Relaxed structures from a DFT study of interstitial Ge at the perfect 60° dislocation in Si (Fd-3m)

They can include metastable forms and reference structures, such as a clean host or a free molecule. Learned potentials proposed many of the starting structures, and made any amorphous part.

The defect in the dipole's cell (GeSi576), relaxed in r2SCAN:
577
Lattice="18.2425 -18.9558 -1.0481 21.6862 18.9558 0.6063 0 0 15.3992" pbc="T T T"
Si 23.839 -0.422 -0.158
Si 17.632 -2.762 -0.057
Si 25.985 0.416 -0.118
Si 19.819 -16.197 0.005
Si 22.105 -15.402 0.021
Si 15.482 -3.599 0.008
Si 22.11 -3.568 -0.023
Si 24.323 -2.761 0.007
Si 15.473 -15.43 0.058
Si 15.631 -13.08 0.128
Si 22.27 -13.035 0.071
Si 24.545 -12.277 0.115
Si 17.838 -12.25 0.085
Si 17.887 -9.891 0.105
Si 24.591 -9.885 0.115
Si 20.099 -9.088 0.083
Si 13.5 -6.835 0.142
Si 20.049 -6.725 0.055
Si 26.847 -6.675 0.146
Si 15.643 -5.952 0.086
Si 22.261 -5.933 0.058
Si 11.301 -3.183 0.141
Si 13.538 -9.153 0.17
Si 26.849 -9.093 0.18
Si 29.118 -5.837 0.246
Si 29.131 -3.418 0.22
Si 11.338 -9.885 0.334
Si 10.895 -0.934 0.33
Si 31.553 -2.65 0.375
Si 9.128 -6.148 0.474
Si 38.797 -0.42 0.508
Si 32.27 -0.339 0.508
Si 34.533 0.396 0.547
Si 6.913 -6.791 0.59
Si 9.146 -3.862 0.582
Si 34.938 2.739 0.719
Si 4.992 -2.744 0.75
Si 30.796 3.833 0.9
Si 33.02 6.764 0.873
Si 5.437 -0.409 0.966
Si 7.712 0.309 1.037
Si 1.146 0.417 0.969
Si 30.804 6.121 0.988
Si 8.4 2.618 1.133
Si 28.597 9.857 1.12
Si 28.648 3.14 1.318
Si 10.841 3.284 1.342
Si 10.84 5.737 1.3
Si 26.449 6.78 1.265
Si 13.088 9.05 1.323
Si 26.403 9.108 1.266
Si 24.301 13.076 1.337
Si 24.459 3.564 1.417
Si 17.674 5.911 1.426
Si 24.298 5.922 1.354
Si 13.093 6.626 1.361
Si 19.883 6.713 1.417
Si 19.834 9.076 1.392
Si 15.342 9.858 1.374
Si 22.043 9.886 1.358
Si 22.095 12.245 1.385
Si 15.392 12.252 1.377
Si 17.664 13.022 1.411
Si 24.458 15.426 1.412
Si 29.082 0.902 1.528
Si 15.621 2.722 1.493
Si 22.306 2.741 1.522
Si 17.828 3.546 1.507
Si 17.833 15.39 1.463
Si 20.117 16.195 1.47
Si 13.977 -0.46 1.675
Si 20.536 -0.418 1.729
Si 16.116 0.386 1.664
Si 22.711 0.399 1.742
Si 18.754 -15.397 1.943
Si 18.759 -3.57 1.885
Si 14.38 -2.81 1.927
Si 20.943 -2.765 1.877
Si 27.164 -0.32 1.856
Si 16.516 -16.234 1.964
Si 18.925 -13.038 2
Si 21.165 -12.239 1.997
Si 21.217 -9.872 2.009
Si 16.796 -9.096 2.036
Si 23.456 -9.086 2.029
Si 16.739 -6.744 2.013
Si 23.42 -6.707 1.996
Si 18.923 -5.93 1.972
Si 25.656 -5.898 2.041
Si 12.368 -3.909 2.045
Si 25.546 -3.513 1.969
Si 27.792 -2.637 2.034
Si 14.58 -12.256 2.064
Si 14.613 -9.921 2.092
Si 27.975 -9.935 2.124
Si 12.437 -6.191 2.119
Si 30.247 -6.67 2.179
Si 10.236 -9.163 2.296
Si 32.527 -5.896 2.259
Si 32.655 -3.508 2.301
Si 10.231 -6.863 2.36
Si 34.999 -2.766 2.356
Si 31.271 0.705 2.375
Si 5.867 -5.965 2.538
Si 8.128 -2.953 2.543
Si 35.53 -0.437 2.458
Si 37.788 0.382 2.461
Si 5.941 -3.637 2.641
Si 33.979 3.626 2.673
Si 10.849 -0.9 2.775
Si 31.781 2.957 2.77
Si 34.061 5.954 2.77
Si 2.19 -0.391 2.894
Si 4.479 0.407 2.934
Si 8.571 -0.671 2.957
Si 4.951 2.743 2.993
Si 29.71 6.831 2.959
Si 29.696 9.133 3.021
Si 7.298 3.462 3.061
Si 7.418 5.851 3.097
Si 27.535 6.069 3.205
Si 9.707 6.588 3.204
Si 11.971 9.868 3.245
Si 25.313 9.926 3.187
Si 25.347 12.256 3.237
Si 12.148 2.62 3.322
Si 27.622 3.751 3.316
Si 14.284 5.872 3.307
Si 21.005 5.918 3.343
Si 16.516 6.69 3.338
Si 23.189 6.729 3.276
Si 16.48 9.069 3.307
Si 23.136 9.085 3.268
Si 18.716 9.863 3.316
Si 18.772 12.231 3.331
Si 21.009 13.042 3.317
Si 25.547 2.796 3.376
Si 14.394 3.49 3.382
Si 21.171 3.559 3.427
Si 21.189 15.4 3.383
Si 23.432 16.231 3.363
Si 12.692 0.302 3.504
Si 18.99 2.747 3.451
Si 17.221 -0.425 3.632
Si 19.382 0.4 3.623
Si 23.891 -0.396 3.707
Si 26.044 0.483 3.723
Si 22.109 -3.558 3.826
Si 17.638 -2.768 3.8
Si 19.82 -16.194 3.858
Si 15.474 -15.429 3.904
Si 22.103 -15.394 3.87
Si 22.27 -13.029 3.921
Si 17.841 -12.25 3.935
Si 20.101 -9.086 3.933
Si 20.05 -6.721 3.902
Si 15.643 -5.956 3.943
Si 22.263 -5.925 3.906
Si 15.492 -3.602 3.854
Si 11.226 -3 3.855
Si 24.323 -2.742 3.857
Si 15.631 -13.075 3.97
Si 24.544 -12.269 3.962
Si 17.889 -9.89 3.955
Si 24.592 -9.877 3.964
Si 26.85 -9.082 4.027
Si 13.514 -6.87 4.048
Si 26.843 -6.657 3.989
Si 29.09 -3.324 4.011
Si 13.545 -9.18 4.05
Si 29.098 -5.777 4.054
Si 11.339 -9.899 4.19
Si 31.523 -2.651 4.208
Si 9.139 -6.095 4.313
Si 32.134 -0.326 4.277
Si 6.924 -6.751 4.434
Si 9.14 -3.797 4.408
Si 38.818 -0.429 4.373
Si 34.451 0.404 4.354
Si 5.018 -2.746 4.614
Si 34.936 2.737 4.565
Si 33.016 6.75 4.729
Si 1.141 0.421 4.819
Si 30.806 3.8 4.759
Si 30.8 6.096 4.846
Si 5.537 -0.421 4.856
Si 7.881 0.288 4.974
Si 8.432 2.623 4.995
Si 28.598 9.897 4.968
Si 26.412 6.879 5.092
Si 26.388 9.187 5.102
Si 10.857 3.292 5.203
Si 10.847 5.74 5.157
Si 24.284 5.962 5.203
Si 13.1 6.622 5.22
Si 13.095 9.041 5.185
Si 19.833 9.077 5.238
Si 15.347 9.852 5.23
Si 22.039 9.899 5.193
Si 15.4 12.243 5.235
Si 22.094 12.255 5.228
Si 24.307 13.074 5.184
Si 15.608 2.722 5.339
Si 28.709 3.003 5.255
Si 24.432 3.607 5.276
Si 17.668 5.909 5.274
Si 19.879 6.711 5.263
Si 17.67 13.013 5.265
Si 17.843 15.378 5.32
Si 24.474 15.426 5.268
Si 20.122 16.188 5.323
Si 22.29 2.76 5.368
Si 17.82 3.542 5.353
Si 13.847 -0.504 5.5
Si 16.013 0.375 5.501
Si 20.534 -0.413 5.565
Si 22.689 0.417 5.565
Si 18.764 -3.571 5.74
Si 20.945 -2.759 5.729
Si 27.242 -0.316 5.665
Si 16.513 -16.231 5.814
Si 18.753 -15.399 5.796
Si 23.418 -6.704 5.846
Si 18.932 -5.93 5.823
Si 12.297 -3.737 5.81
Si 25.542 -3.506 5.816
Si 14.384 -2.811 5.767
Si 18.924 -13.039 5.853
Si 14.592 -12.274 5.919
Si 21.165 -12.239 5.85
Si 21.217 -9.871 5.86
Si 16.801 -9.094 5.887
Si 23.456 -9.085 5.88
Si 16.748 -6.74 5.864
Si 12.39 -6.061 5.937
Si 25.654 -5.89 5.891
Si 27.788 -2.635 5.879
Si 14.63 -9.948 5.952
Si 27.976 -9.921 5.971
Si 30.232 -6.618 6.008
Si 10.24 -9.14 6.137
Si 32.523 -5.88 6.101
Si 32.647 -3.492 6.139
Si 10.224 -6.838 6.201
Si 34.993 -2.76 6.196
Si 31.369 0.659 6.24
Si 35.489 -0.426 6.272
Si 37.768 0.386 6.296
Si 29.083 0.914 6.343
Si 5.884 -5.95 6.397
Si 8.191 -2.948 6.417
Si 5.986 -3.622 6.507
Si 33.998 3.626 6.53
Si 31.809 2.945 6.624
Si 34.071 5.953 6.623
Si 2.173 -0.393 6.73
Si 4.442 0.417 6.747
Si 4.95 2.748 6.836
Si 29.704 6.861 6.794
Si 8.774 -0.725 6.915
Si 7.299 3.478 6.902
Si 7.417 5.865 6.942
Si 29.7 9.159 6.862
Si 27.494 6.194 7.01
Si 25.311 9.95 7.048
Si 27.566 3.912 7.064
Si 9.708 6.601 7.052
Si 23.167 6.785 7.108
Si 23.126 9.126 7.11
Si 11.965 9.9 7.083
Si 25.357 12.277 7.094
Si 12.153 2.589 7.183
Si 25.547 2.824 7.192
Si 14.395 3.477 7.239
Si 14.286 5.86 7.163
Si 21.001 5.928 7.192
Si 16.517 6.684 7.192
Si 16.483 9.064 7.161
Si 18.719 9.858 7.169
Si 18.774 12.225 7.186
Si 21.011 13.031 7.172
Si 21.186 15.39 7.236
Si 23.423 16.225 7.208
Si 18.983 2.751 7.299
Si 21.16 3.565 7.277
Si 12.758 0.277 7.429
Si 17.222 -0.418 7.453
Si 23.815 -0.393 7.524
Si 19.394 0.406 7.462
Si 25.94 0.469 7.45
Si 17.634 -2.759 7.646
Si 19.822 -16.199 7.71
Si 22.108 -15.401 7.723
Si 15.484 -3.596 7.71
Si 22.112 -3.554 7.677
Si 24.319 -2.729 7.703
Si 15.48 -15.432 7.762
Si 15.633 -13.08 7.831
Si 22.273 -13.032 7.773
Si 24.547 -12.27 7.815
Si 17.839 -12.248 7.787
Si 17.889 -9.889 7.807
Si 24.595 -9.874 7.815
Si 20.101 -9.083 7.785
Si 13.503 -6.83 7.843
Si 20.052 -6.719 7.756
Si 26.846 -6.646 7.838
Si 15.645 -5.949 7.788
Si 22.264 -5.921 7.758
Si 11.304 -3.177 7.842
Si 13.541 -9.148 7.87
Si 26.851 -9.075 7.877
Si 29.097 -5.754 7.907
Si 29.094 -3.291 7.868
Si 11.341 -9.876 8.033
Si 10.897 -0.93 8.032
Si 31.54 -2.634 8.058
Si 9.132 -6.137 8.176
Si 38.8 -0.423 8.222
Si 32.224 -0.327 8.157
Si 34.501 0.396 8.222
Si 6.916 -6.774 8.294
Si 9.148 -3.853 8.284
Si 34.947 2.731 8.42
Si 4.994 -2.745 8.452
Si 30.785 3.853 8.574
Si 33.021 6.774 8.569
Si 5.438 -0.41 8.668
Si 7.713 0.309 8.738
Si 1.149 0.414 8.676
Si 30.805 6.138 8.68
Si 29.03 0.948 8.783
Si 8.401 2.618 8.834
Si 28.597 9.878 8.825
Si 28.616 3.201 8.977
Si 10.843 3.285 9.043
Si 24.391 3.698 9.043
Si 10.842 5.738 8.999
Si 24.257 6.024 9.022
Si 26.404 6.887 8.955
Si 13.09 9.052 9.022
Si 26.383 9.189 8.964
Si 24.303 13.074 9.041
Si 17.675 5.913 9.128
Si 13.095 6.627 9.062
Si 19.884 6.715 9.118
Si 19.835 9.078 9.093
Si 15.345 9.858 9.076
Si 22.043 9.89 9.06
Si 22.095 12.247 9.087
Si 15.393 12.252 9.081
Si 17.667 13.02 9.114
Si 24.46 15.424 9.115
Si 15.624 2.722 9.196
Si 22.292 2.765 9.212
Si 17.829 3.547 9.209
Si 17.835 15.388 9.169
Si 20.12 16.19 9.174
Si 13.98 -0.458 9.379
Si 20.554 -0.398 9.434
Si 27.16 -0.261 9.381
Si 16.119 0.387 9.37
Si 22.734 0.425 9.451
Si 18.753 -15.397 9.645
Si 18.77 -3.561 9.588
Si 14.382 -2.807 9.629
Si 20.956 -2.748 9.582
Si 16.514 -16.235 9.669
Si 18.926 -13.037 9.701
Si 21.166 -12.235 9.698
Si 21.221 -9.867 9.709
Si 16.794 -9.096 9.736
Si 23.459 -9.077 9.729
Si 16.742 -6.742 9.714
Si 23.426 -6.694 9.695
Si 18.928 -5.923 9.673
Si 25.661 -5.876 9.74
Si 12.37 -3.905 9.747
Si 25.554 -3.486 9.661
Si 27.779 -2.574 9.728
Si 14.569 -12.263 9.762
Si 14.609 -9.926 9.792
Si 27.975 -9.927 9.818
Si 30.233 -6.631 9.848
Si 12.441 -6.186 9.82
Si 10.241 -9.152 9.996
Si 32.519 -5.88 9.953
Si 32.637 -3.491 9.994
Si 31.131 0.703 9.957
Si 10.236 -6.854 10.062
Si 34.985 -2.759 10.051
Si 5.867 -5.961 10.245
Si 8.129 -2.951 10.245
Si 35.487 -0.426 10.151
Si 37.761 0.383 10.16
Si 5.941 -3.635 10.344
Si 31.746 2.922 10.429
Si 33.949 3.609 10.357
Si 10.849 -0.899 10.477
Si 34.048 5.939 10.463
Si 2.193 -0.395 10.6
Si 4.481 0.406 10.636
Si 8.571 -0.67 10.659
Si 4.954 2.743 10.694
Si 29.717 6.85 10.652
Si 29.705 9.149 10.722
Si 7.3 3.463 10.761
Si 7.42 5.854 10.795
Si 27.58 3.894 10.944
Si 27.516 6.179 10.858
Si 9.709 6.594 10.901
Si 11.965 9.893 10.927
Si 25.309 9.938 10.912
Si 12.15 2.621 11.023
Si 25.48 2.986 10.953
Si 14.286 5.872 11.007
Si 21.003 5.924 11.048
Si 16.519 6.69 11.041
Si 23.182 6.747 10.99
Si 16.482 9.07 11.01
Si 23.132 9.097 10.978
Si 18.719 9.861 11.02
Si 18.774 12.229 11.035
Si 25.346 12.264 10.952
Si 21.013 13.034 11.025
Si 14.396 3.49 11.084
Si 21.173 3.566 11.131
Si 21.191 15.394 11.088
Si 23.435 16.225 11.068
Si 12.692 0.303 11.205
Si 26.024 0.748 11.192
Si 18.993 2.749 11.155
Si 17.232 -0.425 11.336
Si 19.397 0.404 11.33
Si 23.97 -0.343 11.414
Si 22.143 -3.526 11.53
Si 17.64 -2.769 11.501
Si 19.819 -16.195 11.558
Si 15.455 -15.429 11.6
Si 22.103 -15.394 11.57
Si 22.27 -13.029 11.62
Si 17.837 -12.247 11.633
Si 20.105 -9.077 11.632
Si 20.062 -6.707 11.601
Si 15.638 -5.963 11.643
Si 22.279 -5.904 11.606
Si 15.492 -3.606 11.554
Si 11.224 -3 11.556
Si 24.371 -2.705 11.567
Si 15.625 -13.075 11.667
Si 24.544 -12.269 11.66
Si 17.891 -9.885 11.653
Si 24.592 -9.878 11.661
Si 13.53 -9.197 11.749
Si 26.849 -9.084 11.723
Si 13.509 -6.883 11.747
Si 26.843 -6.66 11.683
Si 29.097 -5.78 11.744
Si 29.093 -3.333 11.692
Si 11.322 -9.929 11.886
Si 31.499 -2.642 11.904
Si 32.017 -0.295 11.918
Ge 28.376 0.621 11.944
Si 9.138 -6.096 12.015
Si 34.379 0.413 12.039
Si 6.924 -6.756 12.138
Si 9.139 -3.798 12.11
Si 38.803 -0.427 12.068
Si 5.018 -2.746 12.317
Si 34.909 2.736 12.257
Si 30.734 3.706 12.42
Si 32.982 6.711 12.422
Si 1.132 0.421 12.516
Si 30.765 6.024 12.533
Si 5.539 -0.422 12.557
Si 7.883 0.288 12.675
Si 8.434 2.624 12.694
Si 28.6 9.892 12.672
Si 28.599 2.909 12.789
Si 26.425 6.859 12.812
Si 26.394 9.171 12.82
Si 10.857 3.294 12.901
Si 10.847 5.743 12.853
Si 24.29 5.959 12.911
Si 13.098 6.63 12.912
Si 13.09 9.053 12.871
Si 19.835 9.075 12.945
Si 15.343 9.858 12.926
Si 22.045 9.886 12.914
Si 22.097 12.245 12.94
Si 15.392 12.252 12.93
Si 24.308 13.069 12.9
Si 15.612 2.721 13.041
Si 24.443 3.607 12.97
Si 17.672 5.908 12.979
Si 19.883 6.71 12.972
Si 17.665 13.018 12.963
Si 17.833 15.384 13.015
Si 24.475 15.423 12.976
Si 20.116 16.189 13.021
Si 22.301 2.765 13.071
Si 17.826 3.54 13.059
Si 13.847 -0.507 13.198
Si 16.014 0.374 13.2
Si 20.57 -0.408 13.267
Si 22.736 0.426 13.276
Si 18.771 -3.569 13.438
Si 20.955 -2.757 13.429
Si 16.501 -16.23 13.507
Si 18.745 -15.401 13.491
Si 18.92 -13.041 13.549
Si 21.161 -12.244 13.547
Si 23.413 -6.72 13.546
Si 18.934 -5.928 13.522
Si 12.294 -3.744 13.509
Si 25.55 -3.552 13.526
Si 14.38 -2.816 13.465
Si 14.583 -12.279 13.616
Si 21.213 -9.877 13.558
Si 16.798 -9.096 13.585
Si 23.451 -9.097 13.578
Si 16.749 -6.741 13.562
Si 12.385 -6.071 13.635
Si 25.65 -5.926 13.595
Si 14.625 -9.953 13.65
Si 27.975 -9.924 13.668
Si 30.232 -6.63 13.704
Si 27.854 -2.862 13.654
Si 10.233 -9.16 13.834
Si 32.517 -5.874 13.798
Si 32.64 -3.48 13.833
Si 27.461 -0.602 13.783
Si 10.219 -6.854 13.898
Si 34.985 -2.753 13.893
Si 35.454 -0.414 13.955
Si 37.745 0.389 13.986
Si 31.421 0.652 13.986
Si 5.883 -5.955 14.099
Si 8.189 -2.95 14.118
Si 5.985 -3.626 14.208
Si 33.967 3.619 14.223
Si 31.765 2.946 14.321
Si 34.059 5.944 14.319
Si 2.17 -0.39 14.425
Si 4.44 0.418 14.444
Si 4.951 2.749 14.535
Si 29.704 6.818 14.489
Si 8.773 -0.727 14.616
Si 7.298 3.478 14.6
Si 7.417 5.863 14.64
Si 29.695 9.125 14.558
Si 29.273 0.397 14.669
Si 27.609 3.748 14.744
Si 27.523 6.064 14.697
Si 9.707 6.599 14.749
Si 23.194 6.739 14.842
Si 23.139 9.092 14.829
Si 11.965 9.895 14.778
Si 25.323 9.921 14.769
Si 25.362 12.256 14.805
Si 12.152 2.589 14.881
Si 25.555 2.753 14.889
Si 14.392 3.479 14.936
Si 14.282 5.864 14.858
Si 21.011 5.92 14.9
Si 16.515 6.685 14.89
Si 16.479 9.065 14.858
Si 18.715 9.859 14.869
Si 18.77 12.227 14.883
Si 21.007 13.032 14.873
Si 21.182 15.391 14.933
Si 23.419 16.229 14.908
Si 18.995 2.748 15.004
Si 21.177 3.559 14.986
Si 17.224 -0.421 15.147
Si 12.755 0.275 15.126
Si 19.4 0.401 15.155
